When Be substituting for Si at the interstitial-type Frank partial in Si (space group Fd-3m) (Burgers vector 1/3⟨111⟩, line along ⟨110⟩, fault plane (111), core structure: 5/7 ring, with every atom fourfold, one defect per 15.4 Å of line) is calculated with r2SCAN meta-GGA (remark: this method missed its lab check), the dislocation binding energy with the Fermi level at the middle of the band gap, positive if attractive, defect charge -2 in the bulk and 0 at the dislocation core is 1.18 eV, the defect–dislocation interaction energy at defect charge q = 0, with attraction counted as positive is 1.57 eV, the defect–dislocation interaction energy at defect charge q = -1, with attraction counted as positive is 0.93 eV and the defect–dislocation interaction energy at defect charge q = -2, with attraction counted as positive is 0.44 eV.